{"compound": "rutile TiO2", "system": "substitutional Cu on the Ti site, charge 0, spin 3/2, about C1 symmetry, nucleus: Ti with 6 O at 1.88 to 2.10 Å, 3.49 Å from the atom with the most spin", "method": "HSE06", "remark": "hardly checked against measurements for such a metal; a lower, rearranged state exists", "isotropic ⁴⁷Ti hyperfine coupling a [MHz]": -0.62, "axial ⁴⁷Ti hyperfine coupling b (A∥ = a + 2b) [MHz]": -0.15}